Calculations on LaPSe (#62) with PET-OMAD-S (machine-learned potential) yield a volume of 23.6 Å³/atom. Calculations on ScInTe2 (#166) with DFT-r2SCAN yield a volume of 30.8 Å³/atom. With DFT-PBEsol, we obtain for AuCu4 (#71) a volume of 12.6 Å³/atom. With DFT-PBEsol, we obtain for SrBiAs (#63) a volume of 29.4 Å³/atom.